Calculated properties

According to DFT (PBEsol), Cd substituting for Li in Li2MnBr4 [Cmmm] (1 in 8) (remark: doubtful) has a substitution energy E_sub of 3.1 eV.

According to PET-OMat-S (machine-learned potential), a Ba substitutional on K (Ba_K) (6-fold site) in rhombohedral K4PtP2 [R-3m, no. 166] (1 in every 16 substituted) has a substitution energy E_sub of -1.1 eV.

According to PET-OMAD-S (machine-learned potential), a S substitutional on Se (S_Se) (site 2 of 3) in monoclinic SnPSe3 [P21/c, no. 14] (1 in every 24 substituted) has a substitution energy E_sub of -0.2 eV.

According to DFT-LDA, P substituting for Se (next to 1 As and 1 Se) in As2Se5 [Fdd2] (1 in 20) (remark: doubtful: it includes the strain energy of another functional's geometry) has a substitution energy E_sub of 0.9 eV.

According to hybrid DFT (HSE06), an In substitutional on Mo (In_Mo) (site 1 of 2) in trigonal Mo2VSnS8 [P3m1, no. 156] (1 in every 6 substituted) (remark: doubtful: it includes the strain energy of another functional's geometry) has a substitution energy E_sub of 4.4 eV.

At the DFT (r2SCAN) level, Mo substituting for Ru in NbRu2Al [Fm-3m] (1 in 16) shows a substitution energy E_sub of 1.9 eV.

According to DFT (r2SCAN), a Se substitutional on I (Se_I) (1-fold site) in orthorhombic RbC2N2I3 [Pmmn, no. 59] (1 in every 12 substituted) has a substitution energy E_sub of 0.9 eV.

At the PET-OMAD-S (machine-learned potential) level, a Si substitutional (Si_Cr) (14-fold site) in δ-elemental chromium (1 in every 32 substituted) shows a substitution energy E_sub of -1.0 eV.

According to SevenNet-l3i5 (machine-learned potential), a Cd substitutional on Sc (Cd_Sc) in orthorhombic Sc2In2GaN5 [Immm, no. 71] (1 in every 6 substituted) has a substitution energy E_sub of 5.2 eV.

At the r2SCAN+rVV10 level, Na substituting for K (site 1 of 2) in K3LaBr6 [R-3] (1 in 12) shows a substitution energy E_sub of 0.5 eV.

At the DFT (PBEsol) level, Sn substituting for Zn in Sc3Cu2Zn [P4/mmm] (1 in 4) shows a substitution energy E_sub of -0.7 eV.

At the PET-OMat-S (machine-learned potential) level, a Sb substitutional on Si (Sb_Si) in monoclinic ZnTiSiO5 [Cc, no. 9] (1 in every 4 substituted) shows a substitution energy E_sub of 6.1 eV.